According to MS2, Hf3TiCN3 (P4mm) has a near-Fermi-level density of states (DOS, window half-width ≈ 0.2 eV) of 0.311 states/eV per atom. At the DFT-PBE level, Cu₄CaLi (Cmmm) shows a near-Fermi-level density of states (DOS, window half-width ≈ 0.2 eV) of 0.396 states/eV per atom. According to DFT-r2SCAN, MgZnCu (Imma) (+3.6% uniaxial strain along [100]) has a near-Fermi-level density of states (DOS, window half-width ≈ 0.2 eV) of 0.228 states/eV per atom. According to DFT (LDA), VWS₂Se₂ (P3m1) (+3% biaxial strain parallel to (0001)) has a near-Fermi-level density of states (DOS, window half-width ≈ 0.2 eV) of 0.423 states/eV per atom, a spin polarization ratio near the Fermi energy of -36.45 % and a maximum spin magnetic moment on a single atom of 0.546 μB. At the DFT-r2SCAN level, Ta3Ti2C5 (C2/m) (+1.5% uniaxial strain along [010], other dimensions held) shows a near-Fermi-level density of states (DOS, window half-width ≈ 0.2 eV) of 0.288 states/eV per atom, an E_strain of 4.755 meV per atom and a σ_uniaxial (tensile > 0) of 9.480 GPa. At the SCAN level, NiFe₂Ru (P4/mmm) (fixed RuFe₂Pt cell) shows a near-Fermi-level density of states (DOS, window half-width ≈ 0.2 eV) of 1.043 states/eV per atom, a mean Fermi velocity ⟨vF⟩ of 2.300 10⁵ m/s, a spin polarization ratio near the Fermi energy of -42.07 % and a maximum spin magnetic moment on a single atom of 3.234 μB. At the DFT-r2SCAN level, Ru₂B₃ (P6₃/mmc) (+1% biaxial strain parallel to (101̄0)) shows a near-Fermi-level density of states (DOS, window half-width ≈ 0.2 eV) of 0.202 states/eV per atom, an E_strain of 3.986 meV per atom and a direction-averaged in-plane stress σip (positive for tension) of 6.702 GPa. At the DFT (LDA) level, LaSr (Cmmm) shows a near-Fermi-level density of states (DOS, window half-width ≈ 0.2 eV) of 1.610 states/eV per atom and a mean Fermi velocity ⟨vF⟩ of 2.438 10⁵ m/s. According to LAK, MoP (molybdenum phosphide) (P6₃/mmc) has a near-Fermi-level density of states (DOS, window half-width ≈ 0.2 eV) of 0.380 states/eV per atom. At the DFT-r2SCAN level, C15 CaAl2 (Fd-3m) shows a near-Fermi-level density of states (DOS, window half-width ≈ 0.2 eV) of 0.403 states/eV per atom. At the DFT-PBE level, Ni₃Pt (C2/m) (uniaxial strain ε = -1% along [010]) shows a near-Fermi-level density of states (DOS, window half-width ≈ 0.2 eV) of 1.655 states/eV per atom, a spin polarization ratio near the Fermi energy of -68.28 %, a maximum spin magnetic moment on a single atom of 0.702 μB, an E_strain of 0.891 meV per atom and a σ_uniaxial (tensile > 0) of -2.295 GPa. At the DFT-PBE level, L12 Zn₃Mn (Pm3̄m) (remark: not the ground state) shows a near-Fermi-level density of states (DOS, window half-width ≈ 0.2 eV) of 0.585 states/eV per atom, a mean Fermi velocity ⟨vF⟩ of 5.029 10⁵ m/s, a spin polarization ratio near the Fermi energy of -35.13 %, a GH of 43.26 GPa, a VRH-averaged elastic modulus E of 110.8 GPa and a single-crystal elastic constant C11 of 116.0 GPa. According to optB88-vdW, AsGaSe2Te (R3m) has a near-Fermi-level density of states (DOS, window half-width ≈ 0.2 eV) of 0.130 states/eV per atom. At the DFT-r2SCAN level, PdPtSi₂ (Pmc2₁) (+2.4% biaxial strain parallel to (010)) shows a near-Fermi-level density of states (DOS, window half-width ≈ 0.2 eV) of 0.236 states/eV per atom, an E_strain of 13.12 meV per atom and a direction-averaged in-plane stress σip (positive for tension) of 5.570 GPa. According to DFT-PBE, MoWN (I4₁md) (uniaxial strain ε = -2% along [110]) has a near-Fermi-level density of states (DOS, window half-width ≈ 0.2 eV) of 0.636 states/eV per atom, an E_strain of 5.995 meV per atom and a σ_uniaxial (tensile > 0) of -7.815 GPa. At the DFT-PBEsol level, B1 titanium carbide (5 GPa) shows a near-Fermi-level density of states (DOS, window half-width ≈ 0.2 eV) of 0.148 states/eV per atom, an orientationally averaged unscreened plasma frequency of 3.596 eV and a direction-averaged ρλ of 23.80 10⁻¹⁶ Ω m². At the LAK level, NbTaN₂ (P6̄m2) (-2% biaxial strain parallel to (0001)) shows a near-Fermi-level density of states (DOS, window half-width ≈ 0.2 eV) of 0.141 states/eV per atom. At the DFT-PBE level, In₃Cu₇ (C2) (uniaxial ε_[010] = +2%, ε⊥ = 0) shows a near-Fermi-level density of states (DOS, window half-width ≈ 0.2 eV) of 0.273 states/eV per atom and an E_strain of 1.211 meV per atom. According to vdW-DF, ZnSiN2 (P-6m2) has a near-Fermi-level density of states (DOS, window half-width ≈ 0.2 eV) of 0.316 states/eV per atom and a mean Fermi velocity ⟨vF⟩ of 4.151 10⁵ m/s. At the vdW-DF-C09 level, Pb₃Pt₄Si₃ (P6̄m2) shows a near-Fermi-level density of states (DOS, window half-width ≈ 0.2 eV) of 0.453 states/eV per atom. At the DFT (LDA) level, In₂Cu₃Ag₃ (Pm) shows a near-Fermi-level density of states (DOS, window half-width ≈ 0.2 eV) of 0.292 states/eV per atom. According to DFT-PBEsol, VHfSe₄ (Cmmm) (uniaxial ε_[100] = +3%, ε⊥ = 0) has a near-Fermi-level density of states (DOS, window half-width ≈ 0.2 eV) of 0.660 states/eV per atom, a spin polarization ratio near the Fermi energy of 84.67 %, a maximum spin magnetic moment on a single atom of 1.225 μB, an E_strain of 10.21 meV per atom and a σ_uniaxial (tensile > 0) of 4.560 GPa. At the DFT (LDA) level, Nb₄AsP₃ (Cm) (+2% biaxial strain parallel to (001)) (remark: doubtful) shows a near-Fermi-level density of states (DOS, window half-width ≈ 0.2 eV) of 0.163 states/eV per atom. According to DFT-PBEsol, HfTaSr₂O₆ (P4/mmm) (5 GPa) has a near-Fermi-level density of states (DOS, window half-width ≈ 0.2 eV) of 0.215 states/eV per atom.